* HCOOH* → CHOH* + O* step on the (10$\bar{1}$5) facet of Ru precovered with 1.2 DMPD per nm², 1.69 nm² cell, dmpd: 2,4-dimethylpentadienyl: harmonic transition-state theory on r2SCAN+rVV10//rev-vdW-DF2 (remark: the same calculation in rev-vdW-DF2 missed its lab check on clean surfaces' barriers; any barrier to entering the layer is left out) log10 of the reaction probability per collision from the gas (300 °C, if the layer doesn't block it) -0.1